Computed values

At the LDA level, GeTiSe3 (space group R-3) shows a net magnetization of 0.0 μB/atom. At the PBEsol level, Ag2MgMnO4 (space group No. 10) shows a net magnetization of 0.4 μB/atom. According to HSE06, CsMnO4Rb2 (space group No. 82) has a net magnetization of 0.2 μB/atom. According to r2SCAN, AlCrNi2 (space group No. 123) has a net magnetization of 1.1 μB/atom.